Simulation summary

- gaseous MnI3, name: manganese triiodide: r2SCAN-D4//ωB97X-D3(BJ) (remark: not checked against measurements; lacks the spin-orbit correction) vertical ionisation energy (VIE) 8.77 eV
- bare (001) surface of monoclinic HfO2, surface Hf atom (bonded to 5 O, and to O of the adsorbate; 0.9 Å below the adsorbate-free surface's top heavy atom; one of 2 alike) beside reacted H2O (split into OH (on Hf) and H (on O)), coverage 0.95 × 10¹⁴ cm⁻²: PBEsol ΔSCF on r2SCAN+rVV10 geometries (remark: its lab check passed, but had no case like this; the surface is metastable, as it has a lower form; its calibration, in a metal, may not carry over; other products may be lower; less sure for a transition metal in a compound) EB(Hf 4f7/2) (adsorbate-free surface E_vac = 0, calibrated to one experimental line) 21.69 eV
- Y-doped wurtzite Al0.83Sc0.17N with Y on 16.7% of cation sites, cell relaxed to zero stress, single Al32Sc8Y8N48 SQS, lowest-energy polarization inversion path found with no imposed uniformity, 48 f.u.: DFT (LDA) (remark: not checked against measurements) ferroelectric switching energy barrier 49.1 meV per formula unit
- sigma-9 (221)[1-10] symmetric tilt grain boundary in bcc Mo containing Mg, 0.89 nm² per solute atom: RPBE (remark: only its sign in r2SCAN was checked against measurements) effect of solute on work of separation, per solute atom, Rice-Wang (positive = cohesion-enhancing, negative = embrittling), ground-state solute site on either fracture surface -1.00 eV
- Al5W [P6322], W_Al center, Al site, Wyckoff position 6g: LAK + defect scattering theory (remark: not checked against measurements; only the initial slope, as a whole at.% may add far less) Tr(Δρ0)/(3c) (c → 0) 80.8 μΩ cm per at.%
- gas-phase EI fragmentation pathway Y(SiH3)Cl2 + e⁻ → Y(SiH3)Cl + Cl⁺ + 2e⁻: PBE0-D3(BJ)//ωB97X-D3(BJ) (remark: not checked against measurements) thermochemical reaction threshold ΔE(0 K) 18.26 eV
- reconstruction of the clean β-phase Ga2O3 (010) face, with 10.2 O removed per nm² and 2 F put in place of each, removal of one surface atom as GaF3(g), simulation cell with a 1.37 nm² cross-section parallel to the surface: r2SCAN+rVV10 (remark: not checked against measurements; a rebuilt layer, which a real surface needn't reach; an upper bound) lowest removal energy found among the sites, with any ligands supplied by the surface 2.90 eV
- the reaction OSiO* → SiO* + O* on Al-terminated θ-CuAl2(001): RPBE//rev-vdW-DF2 (remark: not checked against measurements; the surface itself rearranges) surface reaction energy ΔE, each adsorbate in its own cell -0.25 eV